Simulation summary

According to transition-state theory on HSE06-D3(BJ)//r2SCAN+rVV10, the reaction O-[C4H12NSi]* + HfI4 → O-HfI3* + [C4H12NSi]I at a full inhibitor layer of bis(dimethylamino)dimethylsilane (bound by SiMe2(NMe2)2 + H* → SiC4H12N* + C2H7N; 2.1 per nm²) on amorphous SiO2 with 4.1×10¹⁴ OH/cm² (cell footprint 1.45 nm², gas pressure set to 10 Pa) (remark: not checked against measurements; one patch of a glass that a learned potential made; the slab has a lower form; with estimated vibrations) has a log10 k_fwd (k_fwd in s⁻¹, adsorbed reactant) at 250 °C of -3.5.